DFT results

crystal  system  theory  result
Sc/V co-doped orthorhombic Pbcn HfO2 with 9.38% Sc and 9.38% V on the cation sites  0 GPa, Hf26Sc3V3O64 quasirandom supercell, single configuration  r2SCAN+rVV10  Q_Bader(Sc), mean 2.14 e; Q_Bader(Hf), mean 2.73 e; Q_Bader(V), mean 2.39 e; Q_Bader(O), mean -1.32 e
co-substituted orthorhombic HfO2 (space group Pbcn, No. 60) with 6.25% Sc occupancy of the cation sites and 3.12% H occupancy of the anion sites  0 GPa, Hf30Sc2O62H2 quasirandom supercell, single configuration  r2SCAN+rVV10  Q_Bader(Sc), mean 2.12 e; Q_Bader(Hf), mean 2.73 e; Q_Bader(O), mean -1.37 e; Q_Bader(H), mean -0.67 e